DFT results

PBEsol predicts that hexagonal ScAuO2 (scandium gold oxide) in P6_3/mmc, #194 (fixed ScAgO2 cell) (remark: doubtful) has an Au-site bond length averaged over the 2 nearest neighbours of 2.046 Å.